DFT results

* clean niobium (110) surface, reaction NH3 → NH2* + H* (dissociative adsorption), A = 1.23 nm² per surface cell: r²SCAN+rVV10 Bader charge of reacting Nb (TS) 0.03 e, Bader charge of reacting N (TS) -1.26 e, Bader charge of reacting H (TS) -0.01 e